DFT results

When As1 Cs1 Zn1 [P63/mmc] is calculated with LDA, the E_form is -0.4 eV/atom.

We ran r²SCAN on Al5 Bi3 In1 P3 [P3m1] (in the InAl5P3Sb3 lattice) and found that its mean density of states in a window of roughly ±0.4 eV centred on EF is 0.121 states/eV per atom.

We ran r2SCAN-L on Ti5Ir [Cmmm] and found that its volume per atom is 16 Å³/atom.

We ran HSE06 on RbAlMo2O8 [P-3m1] and found that its theoretical minimum direct energy gap is 5.427 eV.

We ran LDA (VWN) on IrRu3 [P63/mmc] (remark: doubtful) and found that its mean density of states in a window of roughly ±0.2 eV centred on EF is 0.853 states/eV per atom.

We ran PBEsol on Ba1 P1 Pd1 [P63/mmc] (remark: without LO-TO splitting) and found that its ω_max(Γ) is 284 1/cm.

When As4 Cu2 Ge1 Si1 [I-42m] is calculated with HSE06, the E_form is 0.0 eV/atom.

We ran PBEsol on Br4 Hf1 I2 Rb2 [C2/m] (in the Rb2TiBr4I2 lattice) (remark: without LO-TO splitting) and found that its ω_max(Γ) is 200 1/cm.

When Ba1 O3 Sb1 [C2/m] is calculated with MACE-MPA-0 (machine-learned potential), the lowest Γ-point phonon frequency excluding acoustic modes (imaginary reported as negative) is 21.99 1/cm.

We ran r²SCAN on Mg2NF [I41/amd] (at 5 GPa) and found that its theoretical minimum direct energy gap is 3.179 eV.

We ran PBEsol on Al1 B2 Ga1 In1 N5 [Cm] (biaxially strained by -2.4% in the (001) plane) and found that its total energy per atom referenced to zero strain is 14.57 meV atom⁻¹ and its mean in-plane stress (negative in compression) is -10.70 GPa.

When Ag8 Ba1 La2 Sr1 [Immm] is calculated with r2SCAN+SOC (remark: doubtful: it includes the strain energy of another functional's geometry), the E_form is -0.3 eV/atom.

When Se3 Te1 Ti1 W1 [P3m1] is calculated with OFR2 (remark: doubtful: it includes the strain energy of another functional's geometry), the E_form is -0.7 eV/atom.

When Ag6 Nb1 S8 Ta1 [P-4m2] is calculated with r2SCAN+D3(BJ), the effective mass of electrons is 1.47 m0.

We ran r²SCAN on TaAg2In [P2/m] and found that its E_form is 0.3 eV/atom.

We ran r2SCAN+rVV10 on Pb3 S4 Sn1 [Amm2] (biaxially strained by -0.8% in the (001) plane) and found that its unit-cell edge length a is 8.338 Å, its b-axis lattice constant is 4.080 Å, its lattice parameter c is 11.75 Å, its D_calc is 7.218 g/cm^3, its mean nearest-neighbor separation is 2.665 Å and its shortest Pb–X distance (X in the first shell) is 2.674 Å.